W-Mo compound W$_{3}$Mo$_{5}$ (No. 25), Nb-on-Mo substitution (site 3 of 5), substitution level 1/20; r2SCAN+D3(BJ)-ATM+SOC; density of states within about 0.4 eV of the Fermi level: 0.498 states/eV per atom
HfV6P4 (P-6m2), neutral V-on-P antisite (9-fold site), 33-atom cell; HSEsol; density of states within about 0.4 eV of the Fermi level: 0.599 states/eV per atom
Ag$_{2}$GeS$_{4}$Sb (No. 31), (0 1 0) face, film thickness 12.0 Å; HISS (remark: doubtful: it includes the strain energy of another functional's geometry); surface energy: 0.1 J/m²
GeO$_{2}$ (No. 33), (0 1 0) face, film thickness 14.3 Å; hybrid DFT (HSE06); electron affinity: 5.1 eV
Sr-Ca-Ag compound SrCaAg$_{2}$ (No. 51); DFT (r2SCAN); lattice constant a: 4.699 Å; lattice constant b: 4.276 Å; lattice constant c: 11.64 Å
Nb4GaSb2 (I4/mcm); PET-OMat-S (machine-learned potential); volume: 20 Å³ per atom
Ca5Mg3C16 (Fmmm); GLLB-SC; calculated band gap: 4.1 eV
SnTe (tin telluride) (No. 62), Ge-on-Sn substitution, substitution level 1/16; rVV10; density of states within about 0.4 eV of the Fermi level: 0.082 states/eV per atom
BaPbF$_{6}$ (barium lead fluoride) (No. 166), neutral F vacancy, 24-site supercell, all Δμ = 0 relative to the elemental phases; SevenNet-l3i5 (machine-learned potential); formation energy: 2.4 eV
Ag-Cu compound AgCu$_{5}$ (No. 38), (0 1 0) face, film thickness 6.6 Å; HISS; calculated band gap: 0.0 eV
Hf$_{4}$O (hafnium oxide) (No. 148); TM; calculated gap between filled and empty levels: 0.000 eV
ZnO (zinc oxide) (No. 156); DD-RSH-CAM; calculated widest gap near the Fermi level: 3.821 eV; calculated gap between filled and empty levels: 3.821 eV [experiment: ZnO (hexagonal): band gap = 3.2 eV (300 K, direct)]
VAu3 (P4/nmm); BEEF-vdW; density of states within about 0.2 eV of the Fermi level: 0.725 states/eV per atom
Sc-Pt-Ag compound Sc$_{4}$Pt$_{3}$Ag (No. 166), W-on-Sc substitution (8-fold site), substitution level 1/16; DFT (PBEsol); substitution energy: 3.2 eV
W-Ir-Pt compound W$_{2}$IrPt (No. 123), (1 1 0) face, film thickness 9.6 Å; DFT-LDA; work function: 5.1 eV
Li-Tl compound Li$_{3}$Tl (No. 225), neutral Li vacancy (next to 4 Li and 4 Tl), lithium-rich, 32 atoms/cell; hybrid DFT (HSE06) (remark: doubtful: it includes the strain energy of another functional's geometry); formation energy: 1.0 eV